Simulation summary

crystal, space group, case, theory, result, experimental value
(10-10)-oriented GaInO3 II surface, -, 5.8 Å film, HSE06@PBE, theoretical band gap 2.87 eV, "bulk GaInO3 (β-Ga2O3 type, C2/m): band gap 3.3 eV (approximate)"
GaBSb2, R3m, "(11-20) surface, 8.1 Å film", DFT-PBEsol, electron affinity 4.20 eV, -